DFT results

formula & symmetry & case & method & remark & result & measured \\
\hline
SrCaNCl & P-6m2 & - & PET-MAD-S 1.6 (machine-learned potential) & - & θ_D^el 379.2 K & - \\
Ba2CdTeO6 & No. 148 & - & DFT (r2SCAN) & - & ε_s 17 & - \\
ScCd3AlO6 & No. 160 & at a pressure of 12 GPa & DFT-LDA & - & calculated min. direct gap 0.693 eV & - \\
CaGeF6 & No. 225 & - & GLLB-SC & - & calculated min. direct gap 11.12 eV & - \\
ZrO2 & No. 12 & using the TiO2 cell parameters & DFT (r2SCAN) & - & min. optical phonon freq. at Γ (imag. as negative) -264.1 cm-1; mean electronic dielectric constant ε_∞ 4.213; static refractive index n(0) averaged over directions 2.053 & unstrained ZrO2 (phase not stated): electronic permittivity = 4.8 (from refractive index squared), refractive index = 2.2 (at 633 nm) \\
Ti2CuAg3 & No. 187 & -0.75% (11-20) biaxial strain & DFT (r2SCAN) & - & mean density of states in a window of roughly ±0.2 eV centred on E_F 0.689 states/eV per atom; E_strained − E_unstrained 1.366 meV atom⁻¹; avg. in-plane stress (+ = tension) -1.786 GPa & - \\
AlCrO2Cl2 & No. 25 & - & rVV10 & - & compression modulus 51 GPa & - \\
TaRuN2 & No. 25 & - & hybrid DFT (HSE06) & - & calculated energy gap 0.0 eV & - \\
ordered MgSn0.5Ge0.5O3 & No. 12 & - & DFT (r2SCAN) & - & density 5.585 g/cm^3; average distance from each atom to its closest neighbor 1.978 Å; lattice parameter along the a axis 9.562 Å; lattice parameter b 2.907 Å; c-axis lattice parameter 7.204 Å; β (conventional cell) 94.07 degrees & - \\
Sr2Sc3InO8 & Cm & +1.5% biaxial strain in the (100) plane & DFT (r2SCAN) & without LO-TO splitting & highest optical phonon frequency at Γ 640 cm-1 & - \\
KIn2ClBr2 & No. 139 & - & DFT-LDA & - & mean electronic dielectric constant ε_∞ 5.171; static refractive index n(0) averaged over directions 2.274 & - \\
BaSeBr & No. 71 & - & DFT (PBEsol) & - & min. optical phonon freq. at Γ (imag. as negative) 41.79 cm-1; mean electronic dielectric constant ε_∞ 4.054; static refractive index n(0) averaged over directions 2.014 & - \\
ordered Sn1.5Si1.5Pb & No. 38 & - & DFT-LDA & - & mean density of states in a window of roughly ±0.2 eV centred on E_F 0.139 states/eV per atom & - \\
IrPt2Ag & Pmmm & - & DFT (PBEsol) & - & average volume per atom 15 Å3/atom & - \\
zinc-blende AlAs & F-43m & - & DFT (r2SCAN) & - & lattice thermal conductivity (κ_xx + κ_yy + κ_zz)/3 at room temperature 105.8 W/(m K); Tr(κ_L)/3 at room temperature with zero isotopic mass variance 105.8 W/(m K) & thermal conductivity = 0.91 W/(cm K) \\
ordered In0.8Ga0.2P & No. 160 & - & GFN1-xTB (tight binding) & - & compression modulus 69 GPa & - \\
In2Al2NP3 & No. 25 & [010] axis strained uniaxially by +3% & GFN1-xTB (tight binding) & without LO-TO splitting & highest optical phonon frequency at Γ 430 cm-1 & - \\
Hf2WSn3 & No. 166 & - & DFT (PBEsol) & - & C33 239.7 GPa; C44 47.95 GPa; ν_VRH 0.398; longitudinal acoustic velocity (polycrystalline average) 3.670 km s⁻¹; transverse elastic wave velocity in the polycrystal 1.508 km s⁻¹; θ_D^el 183.1 K & - \\
SbNSe & No. 14 & - & rVV10 & doubtful: the cell may not be fully relaxed & compression modulus 8 GPa & - \\
Ac4SeS3Te2 & Cm & - & hybrid DFT (HSE06) & - & calculated energy gap 2.9 eV & - \\
Si3C & No. 115 & +1.6% (001) biaxial strain & DFT (PBEsol) & - & mean density of states in a window of roughly ±0.2 eV centred on E_F 0.119 states/eV per atom; orientationally averaged unscreened plasma frequency 1.628 eV; intraband plasma frequency ω_p (E ∥ ab) 1.782 eV; ρ_0λ averaged over transport directions 86.30 10⁻¹⁶ Ω m²; in-plane ρλ product 73.79 10⁻¹⁶ Ω m²; ρλ along the c-axis 130.6 10⁻¹⁶ Ω m² & - \\
RbKNaAs & F-43m & - & hybrid DFT (HSE06) & - & calculated min. direct gap 1.149 eV; harmonic mean of the directional hole effective masses 0.361 m_e & - \\
Hf2N2Te & No. 71 & - & DFT (PBEsol) & doubtful: two programs disagree under PBEsol & harmonic mean of the directional hole effective masses 0.652 m_e & - \\
NbSn3S8 & No. 164 & - & rVV10 & - & mean density of states in a window of roughly ±0.4 eV centred on E_F 0.321 states/eV per atom; G_VRH 18.29 GPa; E_Hill 47.15 GPa; C11 110.1 GPa; C12 39.35 GPa; C13 16.29 GPa & - \\
PbGe7 & No. 121 & - & PET-OMAD-S (machine-learned potential) & - & compression modulus 55 GPa & - \\
TiCr2CN2 & No. 156 & - & DFT (PBEsol) & - & C13 164.4 GPa; C33 803.0 GPa; C44 216.4 GPa; highest spin magnetic moment among all atomic sites 0.113 μ_B; ν_VRH 0.240; longitudinal acoustic velocity (polycrystalline average) 9.881 km s⁻¹ & - \\
L12 Ni3Ga & - & - & PBEsol+DMFT & - & highest long-lived on-site d-electron moment in the paramagnetic (PM) phase 0.166 μ_B; largest equal-time local magnetic moment of any d shell 1.012 μ_B; quasiparticle mass renormalization 1.717 & - \\
BaMgPdCd & No. 160 & - & DFT (r2SCAN) & - & mean density of states in a window of roughly ±0.2 eV centred on E_F 0.595 states/eV per atom; average band velocity magnitude at E_F 5.268 10⁵ m/s & - \\
ZrVAg & P4/nmm & at 2.5 GPa & DFT (r2SCAN) & - & average volume per atom 17 Å3/atom & - \\
SrCaCu2Ga2 & P-3m1 & - & DFT (PBEsol) & - & min. optical phonon freq. at Γ (imag. as negative) 73.71 cm-1 & - \\
RbInO2 & No. 166 & - & PBEsol+D3 & - & average volume per atom 15 Å3/atom & - \\
Cs2Ac2SeS3 & Pm & +0.8% uniaxial strain along [100] & r2SCAN+D4 & - & mean electronic dielectric constant ε_∞ 4.194; static refractive index n(0) averaged over directions 2.048 & - \\